Relaxed structures from a DFT study of an N vacancy near the interface of SiO2 on the polar faces of Al0.25Ga0.75N

They can include metastable forms and reference structures, such as a clean host or a free molecule. Learned potentials proposed many of the starting structures, and made any amorphous part.

A periodic cell (Al20Ga59H6N74O73Si33, net moment 1 μB), relaxed in r2SCAN:
265
Lattice="11.4786 0 0 -0.4415 11.4701 0 0.8757 -0.6175 24.9292" pbc="T T T"
N 2.281 8.81 0.424
N 8.494 7.151 0.484
N 4.622 11.029 0.574
N 9.401 4.129 0.685
N 6.241 4.864 0.741
N 3.293 5.689 0.715
N 0.154 6.422 0.699
N 5.43 7.898 0.662
N 10.749 9.546 0.849
N 7.779 10.306 0.846
N 1.89 0.391 0.872
N 10.378 1.109 0.941
N 7.223 1.871 0.877
N 1.035 3.368 0.854
N 4.133 2.655 0.966
Ga 8.03 5.383 1.249
Ga 10.29 7.692 1.23
Ga 4.086 9.257 1.175
Ga 3.758 0.803 1.34
Ga 11.154 4.675 1.337
Ga 1.916 7.004 1.257
Ga 7.217 8.493 1.297
Al 1.049 10.045 1.279
Ga 6.774 0.053 1.364
Ga 9.013 2.366 1.41
Ga 2.79 3.945 1.428
Al 5.019 6.147 1.365
Al 9.479 10.834 1.447
Al 0.602 1.629 1.469
Ga 5.91 3.143 1.5
N 4.085 9.144 3.144
N 8.037 5.437 3.24
N 1.961 6.983 3.247
N 10.274 7.71 3.211
N 1.098 9.972 3.198
N 6.752 0.067 3.321
N 3.761 0.804 3.319
N 0.641 1.621 3.334
N 11.17 4.67 3.284
N 5.009 6.191 3.267
N 7.158 8.472 3.25
N 9.435 10.782 3.322
N 8.976 2.388 3.356
N 5.914 3.19 3.413
N 2.814 3.971 3.362
Al 5.42 7.965 3.837
Al 2.374 8.735 3.849
Ga 1.976 0.31 3.899
Ga 10.333 1.111 3.935
Ga 1.036 3.42 3.949
Ga 9.392 4.198 3.922
Al 6.322 4.961 3.917
Al 3.263 5.729 3.899
Ga 0.159 6.465 3.869
Ga 8.513 7.214 3.887
Ga 10.781 9.492 3.862
Ga 7.645 10.265 3.921
Ga 7.206 1.856 3.962
Ga 4.131 2.625 3.955
Ga 4.569 10.896 3.999
N 2.009 0.348 5.847
N 6.335 4.982 5.815
N 3.233 5.764 5.804
N 0.185 6.456 5.847
N 8.525 7.261 5.844
N 5.423 8.012 5.759
N 2.393 8.741 5.785
N 10.774 9.527 5.813
N 10.339 1.115 5.872
N 7.203 1.864 5.902
N 4.122 2.679 5.892
N 0.998 3.447 5.882
N 9.447 4.225 5.872
N 7.58 10.337 5.888
Al 1.926 6.985 6.413
Al 4.135 9.242 6.361
Al 6.769 0.16 6.528
Ga 3.829 0.84 6.522
Ga 0.652 1.621 6.479
Ga 9.004 2.411 6.458
Ga 5.9 3.205 6.494
Ga 2.781 3.968 6.458
Al 11.188 4.703 6.454
Ga 8.085 5.475 6.515
Ga 5.011 6.242 6.498
Ga 10.308 7.753 6.456
Ga 7.172 8.515 6.493
Ga 1.064 10.051 6.452
Ga 9.426 10.792 6.452
N 11.189 4.684 8.34
N 1.936 6.983 8.315
N 4.191 9.275 8.296
N 6.771 0.125 8.405
N 0.65 1.593 8.423
N 8.981 2.4 8.378
N 2.812 3.941 8.396
N 10.282 7.785 8.405
N 1.07 10.113 8.419
N 9.443 10.781 8.388
N 3.662 0.924 8.494
N 5.868 3.248 8.451
N 8.041 5.459 8.47
N 5.063 6.266 8.494
N 7.14 8.496 8.458
Ga 0.125 6.481 8.941
Ga 2.393 8.786 8.893
Ga 10.313 1.118 8.979
Ga 7.213 1.94 9.04
Al 4.117 2.708 8.962
Ga 1.036 3.406 9.043
Ga 9.423 4.182 9.023
Ga 3.277 5.705 9.031
Ga 7.669 10.291 9.011
Ga 4.556 11.074 9.025
Al 1.953 0.388 9.059
Al 6.325 4.972 9.138
Ga 8.521 7.254 9.104
Al 5.425 8.034 9.128
Ga 10.785 9.55 9.075
N 4.091 2.76 10.799
N 2.377 8.713 10.832
N 10.304 1.135 10.884
N 9.439 4.12 10.934
N 0.163 6.509 10.867
N 7.7 10.306 10.926
N 1.989 0.405 11.011
N 7.259 1.935 10.986
N 0.998 3.326 10.989
N 3.208 5.744 11.018
N 8.542 7.26 11.046
N 4.537 11.039 11.017
N 6.322 4.952 11.099
N 5.345 8.101 11.128
N 10.834 9.593 11.076
Al 1.884 6.981 11.177
Ga 6.797 0.129 11.527
Ga 3.804 1.021 11.498
Ga 11.205 4.692 11.523
Ga 9.441 10.847 11.544
Al 0.553 1.558 11.572
Al 9.026 2.386 11.566
Ga 5.825 3.103 11.596
Ga 1.186 10.065 11.573
Ga 2.75 3.917 11.668
Ga 8.167 5.425 11.665
Ga 10.336 7.756 11.745
Ga 7.222 8.554 11.683
Al 3.95 9.354 11.657
Ga 4.979 6.236 11.796
O 5.081 1.983 13.038
O 2.679 9.745 13.105
O 11.714 0.972 13.189
H 2.792 3.82 13.187
O 6.947 -0.058 13.297
O 9.307 2.142 13.258
O 11.393 5.154 13.263
H 10.54 7.868 13.259
O 8.697 5.267 13.382
O 7.528 8.919 13.455
O 4.99 6.053 13.623
O 9.092 11.044 13.742
Si 10.296 1.092 13.968
Si 7.506 10.414 14.043
Si 10.088 5.247 14.192
Si 5.211 2.275 14.648
O 3.27 7.701 14.624
Si 3.007 9.285 14.683
O 6.387 3.42 14.769
O 4.398 10.052 14.909
Si 4.144 6.366 14.962
O 3.736 2.716 15.148
O 10.159 4.01 15.225
O 3.008 5.233 15.249
O 10.102 6.561 15.178
O 10.624 1.466 15.504
O 5.62 1.022 15.571
O 6.928 10.477 15.565
O 1.157 3.242 15.682
Si 2.693 3.75 15.824
O 1.89 9.558 15.821
O 7.757 5.595 15.893
Si 5.381 10.919 15.859
Si 11.07 2.962 16.015
Si 7.125 4.08 16.065
O 5.05 6.598 16.328
Si 8.951 6.674 16.291
O 8.639 8.271 16.523
O 10.923 9.664 16.65
O 8.136 3.013 16.741
O 5.922 4.279 17.14
Si 0.971 9.396 17.166
O 4.895 10.562 17.35
O 2.974 3.778 17.394
Si 9.475 9.398 17.355
O 10.625 3.072 17.582
O 8.615 10.749 17.634
Si 5.586 5.777 17.66
O 9.468 6.183 17.748
O 1.073 7.93 17.901
Si 9.068 2.972 18.079
O 1.442 10.531 18.246
O 6.915 6.29 18.487
Si 3.131 4.61 18.748
O 4.38 5.648 18.718
Si 5.375 -0.46 18.904
O 8.882 1.594 18.88
Si 8.424 5.787 18.925
O 9.88 8.913 18.853
Si 8.475 0.043 18.966
O 1.823 5.537 18.972
O 4.484 0.887 19.102
O 8.572 4.173 19.067
O 6.901 -0.065 19.173
Si 1.377 7.064 19.268
Si 1.692 -0.371 19.769
O 3.406 3.436 19.813
O 4.453 9.722 19.787
O 2.103 1.182 19.966
O 2.597 7.818 20.009
Si 3.591 1.853 20.074
Si 9.958 9.841 20.193
O 11.197 10.868 20.191
O 8.896 6.504 20.289
O 11.569 6.886 20.258
O 8.662 10.786 20.274
Si 3.271 9.105 20.718
O 2.157 10.274 20.821
Si 10.186 7.123 21.055
O 10.048 8.716 21.329
O 4.355 1.879 21.493
O 5.789 -0.283 22.074
O 3.638 8.644 22.24
Si 5.256 1.135 22.586
O 10.113 6.444 22.558
O 6.154 8.611 23.14
O 5.346 4.139 23.237
O 1.536 7.298 23.223
O 11.481 4.251 23.282
O 2.752 4.689 23.334
O 6.461 1.901 23.365
O 10.204 1.885 23.385
O 8.783 4.072 23.376
O 7.412 6.228 23.372
O 1.557 0.869 23.511
O 4.694 6.572 23.521
Si 2.68 8.365 23.54
Ga 6.024 10.349 23.515
O 8.74 8.309 23.575
O 10.345 10.328 23.625
O 7.768 10.885 23.558
O 4.137 0.636 23.727
Ga 7.023 3.681 23.723
Ga 1.185 5.555 23.671
Si 8.964 6.721 23.672
O 1.996 9.853 23.668
Si 10.211 3.432 23.795
Si 4.206 5.046 23.84
Si 6.162 7.206 23.815
Ga 11.292 0.569 23.889
Si 2.728 -0.07 24.039
Si 8.87 9.839 24.002
H 8.063 1.219 24.78
H 1.937 2.732 24.758
H 11.564 9.027 24.757
H 5.093 2.064 24.88

A periodic cell (Al20Ga59H6N74O73Si33, charge -1), relaxed in r2SCAN:
265
Lattice="11.4786 0 0 -0.4415 11.4701 0 0.8757 -0.6175 24.9292" pbc="T T T"
N 4.682 11.242 0.293
N 2.266 8.884 0.361
N 8.493 7.205 0.508
N 9.412 4.189 0.709
N 3.297 5.782 0.743
N 0.174 6.484 0.731
N 5.413 8.007 0.651
N 1.877 0.426 0.817
N 7.247 1.976 0.824
N 6.235 4.956 0.765
N 7.796 10.351 0.799
N 10.38 1.153 0.939
N 4.13 2.777 0.898
N 1.042 3.418 0.866
N 10.775 9.59 0.882
Ga 4.089 9.519 1.1
Ga 6.803 0.14 1.22
Ga 3.755 0.912 1.159
Ga 8.031 5.437 1.277
Ga 1.941 7.11 1.285
Ga 10.293 7.739 1.256
Ga 7.183 8.555 1.316
Al 1.092 10.079 1.317
Ga 9.024 2.418 1.419
Ga 2.79 4.028 1.442
Ga 11.168 4.729 1.356
Al 5.018 6.263 1.398
Al 9.484 10.872 1.444
Al 0.61 1.665 1.461
Ga 5.906 3.212 1.484
N 6.734 0.074 3.203
N 3.72 0.867 3.179
N 10.271 7.721 3.237
N 1.123 9.966 3.24
Ga 4.462 10.768 3.24
N 0.634 1.627 3.329
N 11.172 4.687 3.302
N 8.032 5.452 3.266
N 5.006 6.256 3.316
N 1.99 7.045 3.293
N 7.126 8.484 3.281
N 9.417 10.789 3.319
N 8.959 2.391 3.361
N 5.905 3.207 3.396
N 2.816 4.002 3.376
Ga 1.994 0.32 3.881
Ga 10.323 1.113 3.933
Ga 7.167 1.831 3.936
Ga 4.13 2.611 3.934
Ga 9.384 4.198 3.935
Al 6.312 4.971 3.933
Al 3.266 5.754 3.944
Ga 0.17 6.48 3.896
Ga 8.507 7.228 3.912
Ga 10.772 9.507 3.877
Ga 7.601 10.285 3.903
Ga 1.039 3.424 3.951
Al 5.45 7.968 4.072
Al 2.355 8.753 4.072
N 4.134 9.286 4.337
N 2.01 0.288 5.835
N 6.335 4.903 5.832
N 10.725 9.497 5.83
N 10.329 1.077 5.872
N 7.192 1.797 5.886
N 4.122 2.589 5.881
N 0.993 3.4 5.887
N 9.432 4.174 5.885
N 3.227 5.71 5.857
N 0.159 6.385 5.877
N 8.536 7.215 5.871
N 7.533 10.29 5.88
N 5.512 7.847 5.962
N 2.227 8.623 5.986
Al 4.09 9.097 6.265
Ga 9.378 10.759 6.448
Al 6.709 0.096 6.522
Ga 3.889 0.684 6.457
Ga 0.657 1.568 6.466
Ga 8.98 2.358 6.452
Ga 5.895 3.131 6.486
Ga 2.788 3.886 6.46
Al 11.169 4.638 6.466
Ga 8.077 5.429 6.53
Al 1.877 6.88 6.508
Ga 10.308 7.709 6.472
Ga 1.004 10.015 6.5
Ga 5.021 6.128 6.585
Ga 7.203 8.461 6.568
N 4.176 9.187 8.294
N 6.758 0.068 8.411
N 0.64 1.535 8.417
N 8.966 2.342 8.38
N 2.807 3.857 8.405
N 11.172 4.615 8.356
N 1.916 6.877 8.409
N 10.271 7.729 8.427
N 9.418 10.73 8.393
N 3.667 0.84 8.466
N 5.863 3.179 8.454
N 8.03 5.403 8.492
N 7.149 8.446 8.522
N 1.037 10.063 8.458
N 5.054 6.173 8.565
Al 4.115 2.618 8.949
Ga 2.382 8.723 8.868
Al 1.948 0.332 9.039
Ga 10.303 1.063 8.974
Ga 7.202 1.87 9.043
Ga 1.027 3.341 9.045
Ga 9.407 4.118 9.035
Ga 0.089 6.408 8.972
Ga 7.652 10.248 9.034
Ga 4.544 10.978 9.002
Ga 3.274 5.605 9.074
Ga 8.514 7.195 9.139
Al 5.41 7.968 9.13
Ga 10.758 9.497 9.087
Al 6.323 4.894 9.169
N 4.085 2.684 10.798
N 2.361 8.652 10.824
N 10.293 1.079 10.886
N 0.135 6.446 10.894
N 1.965 0.342 10.996
N 7.253 1.874 10.99
N 0.987 3.264 10.997
N 9.428 4.061 10.953
N 7.687 10.256 10.952
N 4.529 10.97 11.018
N 6.317 4.885 11.128
N 3.195 5.667 11.059
Al 1.871 6.915 11.131
N 8.53 7.2 11.081
N 5.334 8.038 11.145
N 10.81 9.532 11.091
Ga 3.775 0.935 11.431
Ga 6.779 0.076 11.539
Ga 11.196 4.629 11.541
Ga 1.168 9.997 11.544
Ga 9.428 10.794 11.546
Al 0.54 1.496 11.571
Al 9.015 2.325 11.574
Ga 5.819 3.039 11.609
Ga 2.741 3.838 11.684
Ga 8.158 5.364 11.691
Ga 7.205 8.501 11.701
Al 3.932 9.286 11.652
Ga 4.971 6.178 11.807
Ga 10.323 7.698 11.771
O 5.13 1.994 13.07
O 2.676 9.683 13.097
O 11.704 0.911 13.192
H 2.774 3.699 13.2
O 6.939 -0.093 13.312
O 9.306 2.095 13.27
O 11.397 5.089 13.283
H 10.535 7.825 13.283
O 8.702 5.231 13.409
O 7.508 8.879 13.476
O 5.002 6.042 13.641
O 9.078 11.001 13.785
Si 10.292 1.043 13.982
Si 7.49 10.374 14.062
Si 10.095 5.209 14.21
Si 5.245 2.287 14.668
O 3.315 7.71 14.693
Si 3.006 9.283 14.683
O 6.406 3.44 14.81
O 4.359 10.112 14.908
Si 4.162 6.352 14.98
O 3.762 2.711 15.168
O 3.006 5.228 15.233
O 10.119 6.527 15.194
O 10.163 3.979 15.252
O 10.642 1.436 15.512
O 5.668 1.043 15.6
O 6.899 10.438 15.583
O 1.173 3.219 15.687
Si 2.706 3.745 15.816
O 1.866 9.561 15.798
O 7.774 5.583 15.93
Si 5.368 10.932 15.869
Si 11.088 2.93 16.024
Si 7.147 4.07 16.109
O 5.07 6.552 16.35
Si 8.97 6.664 16.304
O 8.643 8.261 16.515
O 10.904 9.677 16.63
O 8.163 2.997 16.77
Si 0.953 9.42 17.145
O 5.959 4.255 17.203
Si 9.465 9.4 17.344
O 2.996 3.8 17.383
O 4.856 10.582 17.355
O 10.657 3.043 17.596
O 8.605 10.752 17.623
Si 5.605 5.756 17.694
O 9.488 6.193 17.767
O 1.054 7.966 17.9
Si 9.102 2.962 18.102
O 1.418 10.575 18.206
O 6.934 6.281 18.519
Si 3.119 4.634 18.737
O 4.39 5.647 18.745
O 9.873 8.913 18.839
Si 5.358 -0.429 18.907
O 8.913 1.586 18.906
O 1.813 5.569 18.919
Si 8.449 5.786 18.945
Si 8.468 0.043 18.959
O 6.89 -0.029 19.133
O 4.467 0.918 19.117
O 8.615 4.172 19.083
Si 1.373 7.088 19.255
Si 1.666 -0.35 19.738
O 3.34 3.461 19.808
O 4.449 9.747 19.785
O 2.08 1.197 19.96
O 2.611 7.823 19.982
Si 3.56 1.886 20.078
O 11.166 10.896 20.148
Si 9.948 9.843 20.177
O 8.915 6.508 20.306
O 11.58 6.894 20.26
O 8.63 10.757 20.262
Si 3.26 9.12 20.7
O 2.125 10.271 20.769
Si 10.205 7.131 21.074
O 10.073 8.73 21.319
O 4.321 1.965 21.491
O 5.818 -0.156 21.954
O 3.623 8.676 22.22
Si 5.253 1.215 22.559
O 10.123 6.457 22.572
O 6.192 8.669 23.067
O 1.498 7.351 23.192
O 6.462 1.988 23.326
O 5.332 4.201 23.271
O 11.499 4.298 23.312
Ga 6.117 10.443 23.344
O 8.322 -0.553 23.426
O 10.202 1.945 23.4
O 8.796 4.143 23.408
O 2.759 4.766 23.362
O 7.409 6.277 23.389
O 1.542 0.944 23.48
O 4.708 6.644 23.514
O 8.779 8.33 23.547
Si 2.641 8.425 23.517
O 1.959 9.916 23.574
O 10.419 10.348 23.626
O 4.12 0.677 23.673
Ga 7.021 3.777 23.741
Ga 1.189 5.62 23.703
Si 8.97 6.744 23.69
Si 10.222 3.489 23.824
Si 6.167 7.294 23.809
Ga 11.288 0.616 23.889
Si 4.21 5.134 23.871
Si 2.7 -0.026 23.986
Si 8.93 9.859 23.959
H 8.099 1.365 24.728
H 5.1 2.255 24.817
H 1.946 2.787 24.769
H 11.607 9.069 24.789

A periodic cell (Al20Ga59H6N74O73Si33, charge +3), relaxed in HSE06:
265
Lattice="11.4786 0 0 -0.4415 11.4701 0 0.8757 -0.6175 24.9292" pbc="T T T"
N 2.311 8.837 0.434
N 8.52 7.193 0.493
N 5.473 7.997 0.59
N 9.432 4.171 0.682
N 6.272 4.911 0.73
N 3.336 5.769 0.703
N 0.181 6.453 0.704
N 7.256 1.935 0.831
N 7.837 10.374 0.819
N 1.914 0.433 0.866
N 10.424 1.155 0.93
N 4.153 2.737 0.91
N 1.074 3.418 0.855
N 10.784 9.57 0.872
Ga 8.059 5.419 1.238
Ga 10.322 7.719 1.232
Ga 4.087 9.239 1.157
N 4.613 11.058 1.182
Ga 6.872 0.127 1.294
Ga 3.716 0.931 1.301
Ga 11.181 4.711 1.329
Al 5.067 6.216 1.326
Ga 1.932 7.04 1.255
Ga 7.251 8.55 1.273
Al 1.084 10.078 1.269
Ga 9.053 2.411 1.383
Ga 2.822 4.028 1.402
Al 9.542 10.883 1.442
Al 0.634 1.681 1.458
Ga 5.932 3.196 1.48
N 8.064 5.472 3.239
N 10.297 7.738 3.22
N 7.183 8.516 3.244
N 1.139 10.006 3.21
Ga 4.6 11.02 3.215
N 6.865 0.126 3.334
N 0.652 1.665 3.332
N 9 2.429 3.342
N 11.196 4.704 3.283
N 5.046 6.242 3.254
N 1.982 7.026 3.258
N 4.113 9.154 3.252
N 9.482 10.811 3.321
N 3.71 0.925 3.355
N 5.934 3.22 3.405
N 2.839 4.032 3.353
Ga 1.962 0.346 3.875
Ga 10.346 1.149 3.912
Ga 4.147 2.7 3.939
Ga 1.06 3.463 3.933
Ga 9.42 4.235 3.906
Al 6.352 4.995 3.895
Al 3.293 5.785 3.882
Ga 0.179 6.493 3.862
Ga 8.537 7.245 3.885
Al 5.46 7.995 3.859
Al 2.397 8.762 3.877
Ga 10.818 9.511 3.852
Ga 7.701 10.29 3.907
Ga 7.242 1.903 3.954
N 1.929 0.347 5.839
N 6.361 4.977 5.809
N 3.262 5.806 5.809
N 0.187 6.464 5.848
N 5.464 8.03 5.793
N 2.399 8.745 5.827
N 10.822 9.517 5.816
N 10.317 1.128 5.865
N 7.228 1.894 5.907
N 4.143 2.719 5.896
N 1.019 3.465 5.881
N 9.469 4.254 5.866
N 8.54 7.274 5.853
N 7.671 10.31 5.887
Al 1.894 6.965 6.43
Ga 0.574 1.668 6.495
Ga 9.046 2.477 6.468
Ga 5.932 3.22 6.526
Ga 2.774 4.046 6.476
Al 11.201 4.722 6.463
Ga 8.109 5.494 6.527
Ga 5.059 6.196 6.523
Ga 10.32 7.755 6.479
Ga 7.215 8.515 6.544
Ga 1.069 10.042 6.509
Ga 9.524 10.776 6.467
Al 7.231 0.24 6.644
Ga 3.412 1.162 6.609
Al 4.056 8.838 6.599
N 11.201 4.682 8.347
N 1.947 6.982 8.323
N 6.781 0.124 8.4
N 3.685 0.913 8.447
N 0.669 1.592 8.43
N 8.99 2.393 8.382
N 2.825 3.943 8.402
N 10.297 7.79 8.428
N 4.187 9.244 8.38
N 9.456 10.78 8.398
N 5.886 3.252 8.465
N 8.051 5.46 8.478
N 5.074 6.265 8.508
N 7.151 8.493 8.494
N 1.081 10.115 8.456
Ga 10.323 1.113 9.013
Al 4.142 2.733 8.995
Ga 9.436 4.185 9.043
Ga 0.132 6.475 8.976
Ga 2.356 8.766 8.984
Ga 4.574 11.061 9.049
Al 1.949 0.379 9.124
Ga 7.229 1.964 9.088
Ga 1.041 3.41 9.073
Ga 3.283 5.711 9.071
Ga 8.542 7.244 9.144
Ga 10.789 9.548 9.139
Ga 7.704 10.265 9.071
Al 6.343 4.978 9.176
Al 5.457 8.007 9.214
N 4.095 2.745 10.806
N 10.306 1.124 10.899
N 9.44 4.112 10.941
N 0.169 6.496 10.893
N 2.368 8.692 10.887
N 2.014 0.404 11.045
N 7.259 1.927 11.011
N 0.996 3.315 11.007
N 3.209 5.737 11.035
N 7.713 10.301 10.962
N 4.537 11.037 11.007
N 6.319 4.946 11.124
N 8.548 7.251 11.076
N 10.844 9.596 11.122
N 5.351 8.089 11.171
Al 1.881 6.96 11.254
Ga 6.804 0.117 11.555
Ga 3.827 1.029 11.581
Al 0.551 1.544 11.602
Al 9.038 2.382 11.589
Ga 5.822 3.099 11.624
Ga 11.198 4.678 11.561
Ga 9.45 10.848 11.628
Ga 2.748 3.907 11.683
Ga 8.169 5.413 11.697
Ga 7.231 8.545 11.732
Al 3.949 9.348 11.688
Ga 1.194 10.066 11.662
Ga 10.345 7.746 11.787
Ga 4.972 6.22 11.852
O 5.026 1.949 13.035
O 2.641 9.744 13.122
O 11.689 0.888 13.187
H 2.812 3.808 13.202
O 6.902 -0.089 13.316
O 9.325 2.122 13.267
O 11.364 5.136 13.292
H 10.556 7.852 13.305
O 8.683 5.202 13.398
O 7.505 8.91 13.493
O 4.936 6.025 13.663
O 9.047 11.032 13.746
Si 10.287 1.061 13.992
Si 7.457 10.399 14.085
Si 10.062 5.201 14.231
O 3.205 7.66 14.621
Si 5.145 2.243 14.664
Si 2.958 9.244 14.704
O 6.336 3.363 14.782
O 4.365 9.984 14.898
Si 4.082 6.331 15.003
O 3.67 2.691 15.132
O 10.044 6.518 15.201
O 10.139 3.964 15.256
O 2.953 5.194 15.285
O 10.617 1.423 15.519
O 5.535 0.975 15.556
O 6.858 10.466 15.598
O 1.119 3.206 15.745
O 1.843 9.536 15.828
Si 2.652 3.711 15.869
O 7.705 5.532 15.899
Si 5.296 10.883 15.868
Si 11.036 2.916 16.063
Si 7.071 4.025 16.087
Si 8.887 6.612 16.31
O 4.979 6.556 16.371
O 8.567 8.208 16.538
O 10.863 9.574 16.629
O 8.079 2.958 16.768
O 5.866 4.234 17.147
Si 0.91 9.36 17.161
Si 9.426 9.326 17.345
O 4.719 10.565 17.336
O 2.974 3.709 17.429
O 10.561 2.993 17.618
O 8.602 10.698 17.643
Si 5.529 5.72 17.691
O 9.402 6.119 17.764
O 1.056 7.911 17.91
Si 9.005 2.906 18.11
O 1.309 10.527 18.234
O 6.864 6.225 18.517
Si 3.082 4.551 18.782
O 4.342 5.572 18.766
Si 5.254 -0.46 18.886
Si 8.386 -0.023 18.929
O 8.809 1.52 18.915
O 1.77 5.487 18.95
Si 8.37 5.717 18.945
O 9.815 8.857 18.852
O 6.816 -0.157 19.061
O 8.519 4.105 19.099
O 4.425 0.9 19.174
Si 1.347 7.014 19.253
Si 1.549 -0.405 19.76
O 4.339 9.733 19.796
O 3.3 3.394 19.881
O 2.019 1.116 20.019
O 2.58 7.727 20.018
Si 3.489 1.819 20.149
O 11.539 6.875 20.249
Si 9.855 9.79 20.174
O 11.028 10.888 20.162
O 8.863 6.44 20.305
O 8.458 10.638 20.294
Si 3.155 9.067 20.688
O 1.964 10.153 20.785
Si 10.156 7.086 21.033
O 9.965 8.681 21.32
O 4.196 1.82 21.612
O 5.96 -0.063 21.673
O 3.599 8.706 22.221
Ga 6.651 10.253 22.302
Si 5.29 1.112 22.548
O 10.129 6.452 22.561
O 6.215 8.656 22.919
O 5.405 4.244 23.219
O 1.554 7.311 23.246
O 11.52 4.269 23.287
O 2.808 4.749 23.343
O 6.431 1.933 23.35
O 10.274 1.898 23.405
O 8.814 4.071 23.378
O 7.454 6.276 23.356
O 7.894 10.862 23.414
O 1.691 0.905 23.51
O 4.735 6.676 23.503
Si 2.687 8.383 23.535
O 8.768 8.335 23.6
O 4.332 0.342 23.697
Ga 7.05 3.714 23.687
Ga 1.222 5.57 23.661
Si 9.003 6.742 23.675
Si 6.22 7.296 23.72
O 1.96 9.838 23.731
O 10.459 10.35 23.652
Si 10.251 3.452 23.788
Si 4.258 5.138 23.819
Ga 11.411 0.608 23.865
Si 2.809 -0.1 24.025
Si 8.988 9.857 23.998
H 8.085 1.314 24.736
H 5.151 2.146 24.825
H 1.976 2.771 24.76
H 11.618 9.058 24.781
